DFT results

Within r²SCAN+rVV10 and r²SCAN, Ba2SrCaS4 (space group P2/m) is found to have an αh of 2.50, a binding energy of the hole polaron of 90 meV, an effective mass of the hole polaron of 1.3 m_0 and a ⟨ħω_LO⟩ of 35 meV. Within r²SCAN and r²SCAN+rVV10, La3CuSiSe7 (space group P6_3) (remark: signs depend on the cell's orientation) is found to have an ionic contribution to the electro-optic coefficient r33 of -0.82 pm/V, an ionic contribution to the electro-optic coefficient r13 of -0.01 pm/V, an ionic contribution to the electro-optic coefficient r51 of 0.01 pm/V and an ionic contribution to the electro-optic coefficient r41 of 0.10 pm/V.